Computed values

Formula & System & Functional & Remark & (-1/-2) charge transition level above the VBM of monoclinic HfO$_{2}$ [eV] & ε(-1/-2) below the conduction band minimum of monoclinic HfO$_{2}$ [eV] & Thermodynamic transition level ε(-1/-2) relative to the valence band maximum of amorphous SiO$_{2}$ [eV] & Thermodynamic transition level (-1/-2), energy below the conduction band minimum of amorphous SiO$_{2}$ [eV] \\
\hline
an O vacancy near the interface of monoclinic HfO2(001) on amorphous SiO2 & 5.9 Å into the monoclinic HfO2 from interface 2, at a site bonded to 3 Hf & HSE06 hybrid DFT & one site in one model; this method missed its lab check & 5.56 & 0.12 & 6.15 & 1.32 \\